tetragonal Ag2CdSiSe4 (space group No. 121) was studied in HSE06, where its calculated minimum direct band gap equals 1.46 eV and its calculated band gap with SOC equals 1.38 eV.

Within r2SCAN, neutral V_Mg in stannite copper magnesium tin sulfide is found to have a change in net magnetic moment per vacancy of 0.00 μ_B.

MoGe (space group P213) was studied in r2SCAN, where its atomic volume equals 15.4 A^3/atom.

V2SiO5 (space group I41/amd) was studied in r2SCAN, where its calculated band gap equals 0.71 eV.

Within r2SCAN, orthorhombic K2Au3 (space group No. 71) is found to have a calculated band gap of 0.00 eV.

Within r2SCAN, orthorhombic Ni2RhB (space group No. 62) is found to have a mass per unit volume of 9.56 g/cm^3, a decomposition energy (negative if stable) of 1 meV/atom, a cohesive energy Ec of 5.47 eV/atom and a DOS at the Fermi level of 0.89 per eV per atom.

Within r2SCAN+D4, neutral V_Te in rhombohedral TmBiTe3 (space group No. 160) (tellurium chemical potential at its upper limit) is found to have a ΔEf of 2.05 eV.

Within r2SCAN, Hf4CuSi4 (space group C2/m) (remark: −2.95 eV on another face) is found to have an O adsorption energy (r2SCAN) of -1.944 eV.

Within r2SCAN, against HSE06's band edges, a substitutional vanadium impurity at the Sn site in orthorhombic Zn2SnSiN4 (space group No. 31) is found to have a donor depth below Ec of 0.87 eV and a depth ΔE of the deepest defect level from the closer of Ec and Ev of 0.87 eV.

orthorhombic LaRuGa2 (space group No. 63) was studied in r2SCAN+rVV10, where its area-averaged γ of the equilibrium crystal shape (ECS) equals 1.318 J/m², its percentage of total facet area from the dominant form in the equilibrium morphology equals 26 %, its equilibrium crystal shape (ECS) flatness equals 1.01, its elongation of the Wulff polyhedron equals 1.03, its sphericity of the equilibrium crystal shape equals 0.95 and its 5 nm particle formation energy equals -0.385 eV/atom.

tetragonal Sc4Bi2O (space group No. 139) was studied in r2SCAN+rVV10, where its sulfidation energy with H2S equals -0.01 eV per H₂S.

alpha-tellurium dioxide (nonmagnetic calculation) was studied in r2SCAN+U, where its heat of formation equals -1.16 eV/atom. Experiment gives TeO2 (P41212) a formation enthalpy of -322.6 kJ/mol, or -1.115 eV/atom (298 K).

Within r2SCAN, an orthorhombic Ca2Pt4Al3(101) slab (space group No. 64) is found to have an electron work function of 4.14 eV.

The (101) surface of LiZn2AlSe4 (space group I-42m) was studied in r2SCAN, where its γ_surf equals 0.51 J/m².

Within r2SCAN, orthorhombic Tm2TiO5 (space group No. 63) (remark: 4f moments left out) is found to have a net spin moment of 0.00 μ_B/atom.

Within r2SCAN, orthorhombic Sr5Bi3O (space group No. 62) is found to have a rigidity modulus of 16 GPa and a Young modulus of 42 GPa.